DFT results

B2 TaRu [Pm-3m] by PET-OMat-S (machine-learned potential) (remark: doubtful: the cell is unstable against strain in DFT) → stiffness matrix element C11 215.4 GPa, stiffness matrix element C12 263.7 GPa, stiffness matrix element C44 58.75 GPa
Pb2MnSn2O8 [P21/m] by DFT (r2SCAN) → maximum site-projected spin moment 4.370 Bohr magnetons
Mg2SSe [P3m1] by PW91 → volume per atom 25.5 Å3/atom
TaSnSe4 [P2/m], uniaxial [001] strain of +4.5%, laterally clamped by DFT (r2SCAN) (remark: doubtful: it includes the strain energy of another functional's geometry) → total energy per atom referenced to zero strain 7.238 meV atom⁻¹
Hf2PdH2 [I4/mmm], ε_biax = +3% in the (001) plane, all other strains zero by SevenNet-l3i5 (machine-learned potential) → total energy per atom referenced to zero strain 19.94 meV atom⁻¹, mean in-plane normal stress in the tension-positive convention 8.013 GPa
Li5GeP3 [C2/c] by DFT (PBE) → ρ_calc 2.215 g/cm^3, average nearest-neighbour interatomic distance 2.448 Å, unit-cell parameter a 12.99 Å, b 5.848 Å, unit cell dimension c 8.323 Å, angle β between the conventional lattice vectors a and c 108.3 ° [observed: Li5GeP3 (CaF2 type, Fm-3m): density 2.18 g/cm³ (X-ray)]
Sn2N2S [P63/mmc] by DFT (PBE) → ρ_calc 6.436 g/cm^3, unit-cell parameter a 3.591 Å, unit cell dimension c 13.75 Å
ordered In0.5Ga0.5S [P-6m2], 1 GPa by PBE+D3(BJ) → minimum optical phonon frequency ω_min at the Γ point (imaginary modes negative) 25.32 cm^-1